DFT results

Q: What does DFT (PBEsol) give for a N-for-O substitution (N_O) (next to 2 Hf and 1 Sn) in HfSnO4 (Cmmm) (25% N-doped, -0.8% (010) epitaxial strain ({110} in tetragonal indexing))?
A: The total spin magnetic moment of the cell is 1 μB and the maximum site-projected spin moment is 0.530 μB.

Task: estimate the DFT-LDA result for a Zn-for-Ag substitution (Zn_Ag) (site 2 of 3) in NaAgCl2 (P3m1) (1 in every 9 substituted) (remark: doubtful: it includes the strain energy of another functional's geometry).
Answer: substitutional energy 0.73 eV

Q: What does SevenNet-l3i5 (machine-learned potential) give for delta-WN(11-20) (P-6m2) (thickness t = 14.3 Å)?
A: The surface energy is 1.62 J/m^2.

Q: What does DFT (PBEsol) give for a film, in (11-20) orientation, of AuPdSn2 (roughly 8 angstroms thick)?
A: The vacuum work function is 4.50 eV.

Q: What does DFT (PBE) give for CdNi2O4 (Fd-3m)?
A: The density of states N(E) averaged over approximately E_F ± 0.4 eV is 0.505 states/eV per atom, the spin polarization near the Fermi level is 81.10 % and the maximum site-projected spin moment is 0.757 μB.

Task: estimate the DFT (PBE) result for the (001) surface of rock-salt YBi (Fm-3m) (6.3 Å film) (remark: doubtful).
Answer: density of states N(E) averaged over approximately E_F ± 0.2 eV 0.115 states/eV per atom

Task: estimate the DFT (PBE) result for a film, in (100) orientation, of TaGa2Al (thickness of about 8 Å, with substitution of the outermost Al by Sn).
Answer: vacuum work function 4.11 eV

Task: estimate the DFT (PBEsol) result for Zr substituting for Hf in HfTiSi2 (Pmn21) (12.5% Zr).
Answer: density of states N(E) averaged over approximately E_F ± 0.4 eV 0.348 states/eV per atom

Q: What does DFT (PBEsol) give for a Si-for-Ga substitution (Si_Ga) in GaAlO3 (R3c) (1 in every 8 substituted)?
A: The substitutional energy is 0.61 eV.

Task: estimate the revPBE+D3(BJ) result for a Hg-for-Ga substitution (Hg_Ga) (site 2 of 3) in ordered In0.25Ga0.75Sb (R3m) (1 in every 12 substituted).
Answer: theoretical highest occupied to lowest unoccupied eigenvalue gap 0.000 eV

Task: estimate the DFT (PBEsol) result for a film, in (10-10) orientation, of CrFe2 (approx. thickness: 10 Å, orientation: {211} (parent cubic basis), substitution: Mn for outermost Fe) (remark: doubtful).
Answer: vacuum work function 4.27 eV

Task: estimate the r2SCAN+rVV10 result for a 2D sheet of BiSb3Te6 (Cm) (2-layer).
Answer: IP 4.86 eV

Q: What does DFT (PBE) give for PtHgPb4(100) (I422) (thickness t = 11.3 Å)?
A: The density of states N(E) averaged over approximately E_F ± 0.2 eV is 0.550 states/eV per atom.

Task: estimate the DFT (PBEsol) result for the (001) surface of IrCoSi2 (P21) (9.2 Å film).
Answer: surface energy 1.82 J/m^2

Task: estimate the DFT (PBE) result for BaPd2PSb (P4mm).
Answer: lattice constant a 4.414 Å, c 6.106 Å, theoretical density 7.021 g/cc, average nearest-neighbor distance ⟨d_NN⟩ 2.713 Å and average distance from Sb to its 5 nearest neighbors 2.746 Å

Task: estimate the r2SCAN meta-GGA result for Ge3Si2C(100) (Imm2) (thickness t = 9.1 Å).
Answer: CBM depth below vacuum 4.84 eV